Simulation summary

a single Bi adatom at a B step (with a triangular microfacet) of Rh(111) by transition-state theory on PBEsol (remark: the same calculation in r2SCAN+rVV10 missed its lab check on barriers; the prefactor is assumed, and may be tenfold off) → rate per path of descending the step by exchange (25 °C) 7.8 s⁻¹, rate per path of descending the step by exchange (100 °C) 1400 s⁻¹, rate per path of descending the step by exchange (250 °C) 540000 s⁻¹, rate per path of descending the step by exchange (400 °C) 1.4e+07 s⁻¹